DFT results

crystal	case	method	remark	energy of the transition state less that on the clean surface, both relative to the gas [eV]
reaction Ru(C2H5)Cp(CO)2* → Ru(C2H5)(CO)2* + (Cp)* on Ru(0001) precovered with 5.0 O per nm²	in-plane cell area 1.59 nm²	r²SCAN+rVV10//rev-vdW-DF2	the same calculation in rev-vdW-DF2 missed its lab check on clean surfaces' barriers; the barrier may be too high, as the path starts above the reactants' lowest state; DFT didn't follow the whole path; the clean surface's value is doubtful	1.14
the reaction (CH3)2NNH2* → CH3N(CH2)NH2* + H* on Mo(110) precovered with 2.3 acac per nm²	1.75 nm² cell, acac: acetylacetonate	optB88-vdW//rev-vdW-DF2	the same calculation in rev-vdW-DF2 missed its lab check on clean surfaces' barriers; the layer has a lower arrangement that the search missed; the clean surface's cell may differ in width	0.60